1. α-zirconium nitride bromide: r2SCAN+rVV10 rms atomic displacement of zirconium per Cartesian direction at 298 K 0.078 Å, rms atomic displacement of nitrogen per Cartesian direction at 298 K 0.084 Å, rms atomic displacement of bromine per Cartesian direction at 298 K 0.137 Å
2. Mn2Fe21B6 (space group Fm-3m): DFT-r2SCAN rms atomic displacement of manganese per Cartesian direction at 298 K 0.080 Å, rms atomic displacement of iron per Cartesian direction at 298 K 0.069 Å, rms atomic displacement of boron per Cartesian direction at 298 K 0.075 Å
3. NaLuCl₄ (space group Pbcn): r2SCAN+rVV10 rms atomic displacement of sodium per Cartesian direction at 298 K 0.164 Å, rms atomic displacement of lutetium per Cartesian direction at 298 K 0.130 Å, rms atomic displacement of chlorine per Cartesian direction at 298 K 0.160 Å
4. Na₂MnCr₂Se₆ (space group C2/m): DFT-r2SCAN rms atomic displacement of sodium per Cartesian direction at 298 K 0.148 Å, rms atomic displacement of manganese per Cartesian direction at 298 K 0.091 Å, rms atomic displacement of chromium per Cartesian direction at 298 K 0.092 Å, rms atomic displacement of selenium per Cartesian direction at 298 K 0.097 Å
5. LiDySe₂ (space group R-3m): DFT-r2SCAN rms atomic displacement of lithium per Cartesian direction at 298 K 0.202 Å, rms atomic displacement of dysprosium per Cartesian direction at 298 K 0.094 Å, rms atomic displacement of selenium per Cartesian direction at 298 K 0.094 Å
6. BiAl₂Se₄ (space group P4/nnc): r2SCAN+rVV10 rms atomic displacement of bismuth per Cartesian direction at 298 K 0.114 Å, rms atomic displacement of aluminum per Cartesian direction at 298 K 0.109 Å, rms atomic displacement of selenium per Cartesian direction at 298 K 0.109 Å
7. ZnBeSe2 (space group I-42d): DFT-r2SCAN rms atomic displacement of zinc per Cartesian direction at 298 K 0.100 Å, rms atomic displacement of beryllium per Cartesian direction at 298 K 0.097 Å, rms atomic displacement of selenium per Cartesian direction at 298 K 0.083 Å
8. Ti₅Si₄ (space group P4₁2₁2): DFT-r2SCAN rms atomic displacement of titanium per Cartesian direction at 298 K 0.064 Å, rms atomic displacement of silicon per Cartesian direction at 298 K 0.066 Å